Calculated properties

crystal  space group  method  theoretical E_gap [eV]
RbTlTe2O6  R3m  DFT-HSE06  0.43